Calculated properties

YNbO4 [P2/c] | RPBE | electron effective mass 2.01 electron masses